{"compound": "Cd2Mg2S3Se", "space_group": "Cm", "method": "SevenNet-l3i5 (machine-learned potential)", "lowest optical phonon frequency at Γ (imaginary shown as negative) [cm-1]": 48.68}
{"compound": "MoSSe", "space_group": "#187", "system": "under uniaxial strain of -1% in the [11-20] direction", "method": "GFN1-xTB (tight binding)", "E(ε) − E(0) [meV per atom]": 0.774, "uniaxial stress σ (positive in tension) [GPa]": -1.314}
{"compound": "MoSeTe", "space_group": "#187", "method": "optB88-vdW", "E_f [eV per atom]": -0.4}
{"compound": "ordered CGe0.5Si2.5", "space_group": "#8", "method": "MACE-MPA-0 (machine-learned potential)", "mean atomic volume [Å³ per atom]": 15}
{"compound": "BaAu3Ga4 intermetallic", "space_group": "#123", "method": "DFT (LDA)", "density of electronic states g(E) within roughly 0.2 eV on either side of the Fermi level [states/eV per atom]": 0.426}
{"compound": "PdAu intermetallic", "space_group": "#166", "method": "DFT-PBEsol", "density of electronic states g(E) within roughly 0.2 eV on either side of the Fermi level [states/eV per atom]": 0.653, "Fermi-surface average of v_F [10⁵ m/s]": 5.141}
{"compound": "GaBP2", "space_group": "#156", "method": "PBE+D3", "theoretical smallest valence-to-conduction band gap at the same k-point [eV]": 1.026}
{"compound": "cadmium lead selenide Cd5PbSe6", "space_group": "#164", "method": "DFT (LDA)", "theoretical band gap [eV]": 0.0}
{"compound": "Sb2Se", "space_group": "P4/nmm", "method": "DFT (LDA)", "density of electronic states g(E) within roughly 0.2 eV on either side of the Fermi level [states/eV per atom]": 0.452}
{"compound": "WV3Se2Te6", "space_group": "P3m1", "method": "rev-vdW-DF2", "density of electronic states g(E) within roughly 0.4 eV on either side of the Fermi level [states/eV per atom]": 0.542, "DOS spin polarization near E_F [%]": -17.11, "largest atomic spin magnetic moment [Bohr magnetons]": 0.817}
{"compound": "Fe5Pt2Ni3 intermetallic", "space_group": "#10", "system": "under 12 GPa pressure", "method": "PET-OMat-S (machine-learned potential)", "mean atomic volume [Å³ per atom]": 11}
{"compound": "hafnium tantalum niobium nitride HfTa2Nb4N7", "space_group": "#8", "method": "PET-MAD-S 1.6 (machine-learned potential)", "lowest optical phonon frequency at Γ (imaginary shown as negative) [cm-1]": 88.32}
{"compound": "Ti2SiN", "space_group": "#166", "system": "ε_biax = +2.25% in the (11-20) plane, all other strains zero", "method": "PET-OMat-S (machine-learned potential)", "E(ε) − E(0) [meV per atom]": 14.29, "average in-plane stress (tensile positive) [GPa]": 7.713}
{"compound": "PdAu4", "space_group": "C2/m", "system": "+3% biaxial strain in the (010) plane", "method": "EAM (force field)", "mean atomic volume [Å³ per atom]": 17}
{"compound": "Pt2NiCu3 intermetallic", "space_group": "#164", "system": "(0001) biaxial strain, ε = -1%", "method": "DFT-PBE", "magnetization M [μB/atom]": 0.1}
{"compound": "zirconium tin oxide ZrSnO4", "space_group": "#65", "method": "DFT-PBE", "remark": "doubtful; without LO-TO splitting", "maximum zone-center phonon frequency (no LO-TO splitting) [cm-1]": 725}
{"compound": "InTi2N", "space_group": "P63/mmc", "method": "MACE-MPA-0 (machine-learned potential)", "mean atomic volume [Å³ per atom]": 15}
{"compound": "AlGaAsSb", "space_group": "#160", "method": "PET-OMAD-S (machine-learned potential)", "elastic stiffness coefficient c44 [GPa]": 28.12, "VRH Poisson's ratio": 0.264, "hardness (Vickers, empirical estimate) [GPa]": 4.588, "speed of sound (longitudinal, polycrystalline) [km/s]": 4.494, "v_t (polycrystal) [km/s]": 2.544, "Debye temperature from elastic constants [K]": 284.5}
{"compound": "NbLiO2S", "space_group": "#9", "method": "DFT-PBEsol", "remark": "doubtful", "harmonic mean of the directional hole effective masses [m_e]": 0.754}
{"compound": "tetragonal perovskite TiBaO3", "system": "ε_biax = +3% in the (100) plane, all other strains zero", "method": "DFT (LDA)", "remark": "doubtful", "harmonic mean of the directional hole effective masses [m_e]": 1.152}
{"compound": "vanadium molybdenum selenide VMoSe5", "space_group": "#107", "method": "vdW-DF-C09", "mean atomic volume [Å³ per atom]": 35}
{"compound": "MgSe2O5", "space_group": "#15", "method": "SevenNet-l3i5 (machine-learned potential)", "E_f [eV per atom]": -1.3}
{"compound": "SbFeO3", "space_group": "#161", "method": "DFT-HSE06", "magnetization M [μB/atom]": 0.0}
{"compound": "HoCr4Al8", "space_group": "I4/mmm", "method": "DFT-PBE", "mean atomic volume [Å³ per atom]": 15}
{"compound": "lanthanum iron aluminum oxide La2FeAlO6", "space_group": "#225", "system": "under 5 GPa pressure", "method": "DFT-PBEsol", "largest atomic spin magnetic moment [Bohr magnetons]": 0.870}
{"compound": "ReMoTi2SeS7", "system": "two-dimensional structure", "method": "DFT-r2SCAN", "density of electronic states g(E) within roughly 0.2 eV on either side of the Fermi level [states/eV per atom]": 0.184}
{"compound": "Zn2LaTaN4", "space_group": "I-4m2", "system": "at 6 GPa", "method": "WC", "mean atomic volume [Å³ per atom]": 12}
{"compound": "LuRbAsI", "space_group": "#160", "system": "under 4 GPa pressure", "method": "DFT-r2SCAN", "average electron effective mass [m_e]": 0.64}
{"compound": "RhPtCu6 intermetallic", "space_group": "#187", "method": "SevenNet-l3i5 (machine-learned potential)", "remark": "without LO-TO splitting", "maximum zone-center phonon frequency (no LO-TO splitting) [cm-1]": 236}
{"compound": "SbAsSe2Te", "system": "sheet", "method": "DFT-PBE", "remark": "doubtful", "electron affinity (EA) [eV]": 4.9}
{"compound": "C14 HfAl2", "space_group": "P63/mmc", "system": "+1% biaxial strain in the (0001) plane", "method": "DFT-r2SCAN", "theoretical band gap [eV]": 0.0}
{"compound": "tin aluminum hafnium oxide SnAl2HfO6", "space_group": "#123", "method": "r²SCAN+rVV10", "average electron effective mass [m_e]": 0.53}